First-principles data

interstitial O atom in the vicinity of the a-HfO$_{2}$/a-InGa$_{3}$Zn$_{2}$O$_{8}$ interface, 3.4 Å from interface 2 in a-HfO$_{2}$, coordinated by 2 Hf and 1 O in the +2 charge state and by 3 Hf in the -2 charge state
functional: r2SCAN meta-GGA
remark: one site in one model; the glass itself may hold the carrier; includes a wider rearrangement of the stack; the defect moves or rebonds away from this site; not converged with the cell's size; its depth differs with its charge; the same calculation in HSE06 missed its lab check
defect level (+1/-2) above E$_{V}$ of a-InGa$_{3}$Zn$_{2}$O$_{8}$: 0.52 eV